DFT results

| formula | space group | case | functional | extinction ratio of the wire grid at 365 nm [dB] | WGP transmittance at 365 nm [%] |
|---|---|---|---|---|---|
| tetragonal Ru3OsGa4Al4 | P4mm, tetragonal | - | Meep, on r2SCAN | 65.8 | 58 |
| orthorhombic TiMo3N4 | Fmm2, orthorhombic | gap: HSE06, wavelength: 365, period: 100, width: 27, height: 150 | Meep, on r2SCAN | 54.2 | 66 |
| cubic Hf2Rh3IrZn2 | Pn-3m, cubic | - | Meep, on r2SCAN | 31.6 | 65 |
| TaW3C4 | P-6m2 | - | Meep, on r2SCAN | 48.7 | 57 |